Calculated properties

| formula | system | method | remark | result |
|---|---|---|---|---|
| the gas-phase ligand exchange AlF3 + SiCl4 → AlClF2 + SiCl3F | - | CCSD(T)//ωB97X-D3(BJ) | not checked against measurements | ΔH_rxn at 298 K -28.8 kJ/mol |
| gas-phase reaction SnH3(iPr) → SnH2 + C3H8 | - | ωB97M-V//PBE0-D3(BJ) | not checked against measurements | enthalpy of reaction at 298 K 49.4 kJ/mol; Gibbs free energy of reaction at 298 K and 1 bar 6 kJ/mol; Gibbs free energy of reaction at 500 K and 1 bar -23 kJ/mol; Gibbs free energy of reaction at 700 K and 1 bar -51 kJ/mol |
| gas-phase reaction WCl5 + SiH3NHSiH3 → W(N(SiH3)2)Cl4 + HCl | second reactant: a molecular model of an imide bridge; surface modeled: silicon nitride | PBE0-D3(BJ)//ωB97X-D3(BJ) | not checked against measurements; strong spin-orbit coupling is left out | ΔH_rxn at 298 K -17.7 kJ/mol |
| gas-phase reaction CH3CH2CHCH2 → CH3CHCHCH2 + H | - | rev-vdW-DF2//PBE0-D3(BJ) | not checked against measurements | enthalpy of reaction at 298 K 339.3 kJ/mol |
| the gas-phase ligand exchange NbBr5 + Al(CH3)2Cl → NbBr4Cl + Al(CH3)2Br | - | PBE0-D3(BJ)//ωB97X-D3(BJ) | not checked against measurements | ΔH_rxn at 298 K 1.2 kJ/mol |
| the gas-phase insertion SiF4 + SiCl2 → SiCl2FSiF3 | - | CCSD(T)//ωB97X-D3(BJ) | - | ΔH_rxn at 298 K -106.4 kJ/mol |
| gas-phase ligand-exchange reaction MoOCl4 + AlH(CH3)2 → MoH(O)Cl3 + Al(CH3)2Cl | - | CCSD(T)//ωB97X-D3(BJ) | not checked against measurements | ΔH_rxn at 298 K -124.5 kJ/mol |
| gas-phase reaction AlEt2Cl + HF → AlEt2F + HCl | - | ωB97M-V//PBE0-D3(BJ) | - | enthalpy of reaction at 298 K -19.9 kJ/mol; Gibbs free energy of reaction at 298 K and 1 bar -22 kJ/mol; Gibbs free energy of reaction at 500 K and 1 bar -24 kJ/mol; Gibbs free energy of reaction at 700 K and 1 bar -25 kJ/mol |
| silylation channel of the gas-phase IrH(CO)4 + Si2H6 reaction leading to Ir(SiH3)(CO)4 + SiH4 | - | r2SCAN-D4//ωB97X-D3(BJ) | not checked against measurements | ΔH_rxn at 298 K -32.9 kJ/mol |
| gas-phase reaction VH4 + NH3 → VH3(NH2) + H2 | - | PBE0-D3(BJ) | not checked against measurements | enthalpy of reaction at 298 K -133.2 kJ/mol; reaction entropy at 298 K and 1 bar -14 J/(mol K) |
| gas-phase reaction W(NMe2)5 → WH(NMe2)4 + MeN=CH2 | - | ωB97M(2)//PBE0-D3(BJ) | not checked against measurements | enthalpy of reaction at 298 K 136.1 kJ/mol |
| the gas-phase reaction GaMe2Cl + H2O → GaMe2(OH) + HCl | - | ωB97M(2)//PBE0-D3(BJ) | not checked against measurements | enthalpy of reaction at 298 K 61.9 kJ/mol |
| gas-phase reaction Al(dmap)Cl2 → AlHCl2 + CH3N(CH3)CH2C(CH3)O | dmap: 1-dimethylamino-2-propoxide | ωB97M-V//PBE0-D3(BJ) | not checked against measurements | enthalpy of reaction at 298 K 317.1 kJ/mol |
| the gas-phase reaction In(hfac)3 + H2O → In(OH)(hfac)2 + Hhfac | hfac: hexafluoroacetylacetonato | ωB97M-V//PBE0-D3(BJ) | not checked against measurements | enthalpy of reaction at 298 K 101.1 kJ/mol; Gibbs free energy of reaction at 298 K and 1 bar 82 kJ/mol; Gibbs free energy of reaction at 500 K and 1 bar 68 kJ/mol; Gibbs free energy of reaction at 700 K and 1 bar 53 kJ/mol |
| gas-phase reaction GeMe3(NMe2) → GeHMe3 + MeN=CH2 | - | CCSD(T)//PBE0-D3(BJ) | not checked against measurements | enthalpy of reaction at 298 K 103.4 kJ/mol |
| gas-phase reaction AlH3(NMe3) + HF → AlH2F(NMe3) + H2 | - | r2SCAN-D4//PBE0-D3(BJ) | - | enthalpy of reaction at 298 K -189.7 kJ/mol |
| the gas-phase reaction Al(CH3CH(CH3)O)Cl2 → Al(CH3CH(CH2)O)Cl + HCl | - | ωB97M-V//PBE0-D3(BJ) | not checked against measurements | enthalpy of reaction at 298 K 243.2 kJ/mol |
| gas-phase reaction cyclo[C(CH3)CH2CH2CH2CH] → cyclo[C(CH3)CHCH2CHCH] + H2 | - | PBE0-D3(BJ) | not checked against measurements | enthalpy of reaction at 298 K 114.2 kJ/mol; reaction entropy at 298 K and 1 bar 116 J/(mol K) |
| gas-phase silylation NiCp2 + SiH4 → Ni(SiH3)Cp + CpH | - | PBE0-D3(BJ)//ωB97X-D3(BJ) | not checked against measurements | ΔH_rxn at 298 K 136.1 kJ/mol |
| gas-phase reaction Nb((CH3)3CN)(N(CH3)2)3 → NbH((CH3)3CN)(N(CH3)2)2 + CH3NCH2 | - | ωB97M-V//PBE0-D3(BJ) | not checked against measurements | enthalpy of reaction at 298 K 173.5 kJ/mol |
| gas-phase reaction Sr(dmap)2 + H2O → Sr(OH)(dmap) + Hdmap | dmap: 1-dimethylamino-2-propoxo | ωB97M-V//PBE0-D3(BJ) | not checked against measurements | enthalpy of reaction at 298 K 43.9 kJ/mol; Gibbs free energy of reaction at 298 K and 1 bar 25 kJ/mol; Gibbs free energy of reaction at 500 K and 1 bar 11 kJ/mol; Gibbs free energy of reaction at 700 K and 1 bar -3 kJ/mol |
| gas-phase reaction AlH2Br → AlH2 + Br | - | ωB97M-V//PBE0-D3(BJ) | not checked against measurements | enthalpy of reaction at 298 K 431.9 kJ/mol |
| gas-phase reaction CH3C(CH3)NC(CH3)O → CH3C(CH3)N + CH3CO | - | rev-vdW-DF2//PBE0-D3(BJ) | not checked against measurements | enthalpy of reaction at 298 K 318.3 kJ/mol |
| the gas-phase reaction HfCp2Cl2 + Si(OH)2(OSiH3)2 → Hf(OSi(OH)(OSiH3)2)CpCl2 + CpH | second reactant: a molecular model of a geminal silanol; surface modeled: silica | ωB97M-V//ωB97X-D3(BJ) | not checked against measurements | ΔH_rxn at 298 K -22.6 kJ/mol; ΔGr at 1 bar and 100 °C -21.4 kJ/mol; ΔGr at 1 bar and 200 °C -19.9 kJ/mol; ΔGr at 1 bar and 300 °C -18.2 kJ/mol; ΔGr at 1 bar and 400 °C -16.2 kJ/mol |
| the gas-phase ligand exchange TiCl4 + SiH2I2 → TiCl3I + SiH2ClI | - | ωB97M-V//ωB97X-D3(BJ) | not checked against measurements | ΔH_rxn at 298 K -1.0 kJ/mol; ΔGr at 1 bar and 100 °C -6.9 kJ/mol; ΔGr at 1 bar and 200 °C -8.3 kJ/mol; ΔGr at 1 bar and 300 °C -9.7 kJ/mol; ΔGr at 1 bar and 400 °C -11.0 kJ/mol |
| the gas-phase protolysis Al(CH3)3 + HI → Al(CH3)2I + CH4 | - | r2SCAN-D4//ωB97X-D3(BJ) | - | ΔH_rxn at 298 K -164.2 kJ/mol |
| the gas-phase reaction InMe2(dmp) + HF → InMeF(dmp) + CH4 | dmp: 3-dimethylaminopropyl | ωB97M-V//PBE0-D3(BJ) | not checked against measurements | enthalpy of reaction at 298 K -127.6 kJ/mol; Gibbs free energy of reaction at 298 K and 1 bar -126 kJ/mol; Gibbs free energy of reaction at 500 K and 1 bar -125 kJ/mol; Gibbs free energy of reaction at 700 K and 1 bar -123 kJ/mol |
| insertion reaction NbI5 + SiH2 → Nb(SiH2I)I4 in the gas phase | - | r2SCAN-D4//ωB97X-D3(BJ) | the same calculation in ωB97M-V missed its lab check on transition metals' reaction enthalpies; the bond is only partly broken in the product | ΔH_rxn at 298 K -244.2 kJ/mol |
| gas-phase reaction Zn(OMe)2 + HF → ZnF(OMe) + MeOH | - | CCSD(T)//PBE0-D3(BJ) | not checked against measurements | enthalpy of reaction at 298 K -29.0 kJ/mol |
| the gas-phase reaction NiHF → Ni + HF | - | ωB97M-V//PBE0-D3(BJ) | not checked against measurements; a ground state's spin is unsure | enthalpy of reaction at 298 K 124.4 kJ/mol; Gibbs free energy of reaction at 298 K and 1 bar 96 kJ/mol; Gibbs free energy of reaction at 500 K and 1 bar 77 kJ/mol; Gibbs free energy of reaction at 700 K and 1 bar 57 kJ/mol |
| addition reaction MoO2I2 + Si2H6 → Mo(SiH3O)2I2 in the gas phase | - | ωB97M-V//ωB97X-D3(BJ) | not checked against measurements | ΔH_rxn at 298 K -211.0 kJ/mol; ΔGr at 1 bar and 100 °C -157.3 kJ/mol; ΔGr at 1 bar and 200 °C -141.1 kJ/mol; ΔGr at 1 bar and 300 °C -124.7 kJ/mol; ΔGr at 1 bar and 400 °C -108.2 kJ/mol |
| silylation channel of the gas-phase Al(CH3)2Cl + SiH2Cl2 reaction leading to Al(SiHCl2)(CH3)Cl + CH4 | - | ωB97M-V//ωB97X-D3(BJ) | not checked against measurements | ΔH_rxn at 298 K 7.9 kJ/mol; ΔGr at 1 bar and 100 °C 13.4 kJ/mol; ΔGr at 1 bar and 200 °C 15.7 kJ/mol; ΔGr at 1 bar and 300 °C 18.2 kJ/mol; ΔGr at 1 bar and 400 °C 20.9 kJ/mol |